AlRh in Pm-3m, He interstitial, under 1 bar of He, if no compound forms | PBEsol on rescaled r2SCAN geometries (remark: not checked against measurements) | log10 of the solubility in He atoms per host atom (100 °C): -78.7 | log10 of the solubility in He atoms per host atom (400 °C): -46.0 | log10 of the solubility in He atoms per host atom (800 °C): -30.9